First-principles data

We ran HSE06 hybrid DFT on a neutral Ba vacancy in Ba-Pd-Au compound Ba₃Pd₄Au₄ (space group I4̄2m) (33-atom simulation cell, with respect to the elemental phases) (remark: doubtful: it includes the strain energy of another functional's geometry) and found that its formation energy is 3.24 eV. We ran PET-OMat-S (machine-learned potential) on a neutral Si vacancy (6-fold site) in HfGe₃Si₂N₈ (space group R3m) (28-atom simulation cell, with respect to the elemental phases) and found that its formation energy is 8.84 eV. We ran BEEF-vdW on a neutral Rh vacancy (site 1 of 3) in Ir-Rh compound Ir₂Rh₃ (space group P1̄) (in the rhodium-rich limit, using a cell of 30 atoms) (remark: doubtful: it includes the strain energy of another functional's geometry) and found that its formation energy is 1.61 eV. When a neutral Y vacancy (site 3 of 3) in Y5CS5 (space group P-1) (33-atom cell, from the pure elements) is calculated with DFT-LDA (remark: doubtful: it includes the strain energy of another functional's geometry), the formation energy is 5.06 eV.